Calculated properties

| Crystal | Symmetry | Method | Density of states within about 0.2 eV of the Fermi level [states/eV per atom] | Shear modulus (Hill average) [GPa] | Young's modulus (Hill average) [GPa] | Poisson's ratio (Hill average) | Longitudinal speed of sound in a polycrystal [km/s] | Transverse speed of sound in a polycrystal [km/s] |
|---|---|---|---|---|---|---|---|---|
| Mo4Nb | Fmmm | PBEsol | 0.554 | 111.1 | 291.5 | 0.312 | 6.353 | 3.321 |